First-principles data

According to HSEsol, the neutral point defect Os(i) in YOs2Si2 (I4/mmm, #139) (25-atom host supercell) has a density of states within about 0.4 eV of the Fermi level of 0.386 states/eV per atom. According to DFT-r2SCAN, the point defect S(C) (site 3 of 3) in Ti4TaAl2C3 (R3m, #160) (1 in every 12 substituted) has a density of states within about 0.4 eV of the Fermi level of 0.349 states/eV per atom. According to DFT-PBEsol, a GeSiC(110) slab (I41md, #109) (d_slab = 5.9 Å) has a density of states within about 0.4 eV of the Fermi level of 0.344 states/eV per atom. According to DFT-PBEsol, the neutral point defect V(C) (next to 2 Ta and 4 Ti) in TaTi4C5 (I4/m, #87) (30-atom host supercell) has a density of states within about 0.4 eV of the Fermi level of 0.224 states/eV per atom. According to SCAN+rVV10, CaCo2SiGe (I4mm) has a density of states within about 0.4 eV of the Fermi level of 0.419 states/eV per atom. At the DFT-PBEsol level, the neutral point defect V(Ga) in Sc3NiGa3Si2 (P31m, #157) (27-atom host supercell) shows a density of states within about 0.4 eV of the Fermi level of 0.430 states/eV per atom. According to MVS, Pt4TiPd3Si2Ge2 (I4mm, #107) has a density of states within about 0.4 eV of the Fermi level of 0.436 states/eV per atom. At the DFT-r2SCAN level, Ir2RhAl8 (Immm, #71) shows a density of states within about 0.4 eV of the Fermi level of 0.242 states/eV per atom. According to v2-sregTM, the point defect Si(In) in ordered PdIn0.5Ga0.5 (P4/mmm, #123) (1 in every 8 substituted) has a density of states within about 0.4 eV of the Fermi level of 0.333 states/eV per atom. According to DFT-HSE06, the point defect Cl(Se) (3-fold site) in Chevrel-phase SrMo6Se8 (1 in every 16 substituted) has a density of states within about 0.4 eV of the Fermi level of 0.285 states/eV per atom. According to r2SCAN+rVV10, Ca8Pd5AuZn2 (Fmm2) has a density of states within about 0.4 eV of the Fermi level of 0.417 states/eV per atom and an energy of mixing from Ca4Au3Zn and Ca4Pd3Zn in the Pmm2 structure of -11.06 meV/atom. At the DFT-r2SCAN level, the neutral point defect V(Sc) (next to 3 In, 10 Sc and 2 Te) in Sc10In3Te3 (P-62m, #189) (32-atom host supercell) shows a density of states within about 0.4 eV of the Fermi level of 0.840 states/eV per atom. According to rev-vdW-DF2, the point defect Hf(Ta) in Ta4Mo5 (I4/mmm, #139) (1 in every 12 substituted) has a density of states within about 0.4 eV of the Fermi level of 0.708 states/eV per atom. At the optB88-vdW level, the point defect As(P) (site 2 of 7) in TaNbMo5P7 (P3m1, #156) (1 in every 21 substituted) shows a density of states within about 0.4 eV of the Fermi level of 0.439 states/eV per atom. At the DFT-r2SCAN level, a neutral H interstitial in MgRuNiGa (Pmmm) (32-atom cell) shows a density of states within about 0.4 eV of the Fermi level of 0.440 states/eV per atom. According to DFT-HSE06, the neutral point defect O(i) in CrMn2C (Cmcm, #63) (24-atom host supercell) has a density of states within about 0.4 eV of the Fermi level of 0.553 states/eV per atom. At the r2SCAN+SOC level, Nb substituting for W (site 2 of 2) in WIrRh2 (Amm2) (1 in 8) shows a density of states within about 0.4 eV of the Fermi level of 0.625 states/eV per atom. At the LDA+U level, Ba3Ti2O6 (I4/mmm, #139) shows a density of states within about 0.4 eV of the Fermi level of 0.360 states/eV per atom. According to DFT-PBEsol, the neutral point defect V(Sc) in Sc3PdGa5 (P31m, #157) (27-atom host supercell) has a density of states within about 0.4 eV of the Fermi level of 0.384 states/eV per atom. At the optB88-vdW level, the neutral point defect V(Pt) (next to 7 Al and 1 Ni) in Pt3NiCuAl7 (Amm2, #38) (24-atom host supercell) shows a density of states within about 0.4 eV of the Fermi level of 0.407 states/eV per atom. According to DFT-HSE06, ordered Ta0.5Nb0.5W (P4mm, #99) has a density of states within about 0.4 eV of the Fermi level of 0.580 states/eV per atom. According to HSEsol, the neutral point defect B(i) in HfZr3NbN5 (R3m, #160) (30-atom host supercell) has a density of states within about 0.4 eV of the Fermi level of 0.250 states/eV per atom. According to DFT-r2SCAN, TiCuAg3Al (Amm2, #38) has a density of states within about 0.4 eV of the Fermi level of 0.384 states/eV per atom and an energy of mixing from TiCu4Al and TiAg4Al in the Cmmm structure of 42.31 meV/atom. At the DFT (LDA) level, Ba2AuGa3Al4 (P-4m2, #115) shows a density of states within about 0.4 eV of the Fermi level of 0.367 states/eV per atom.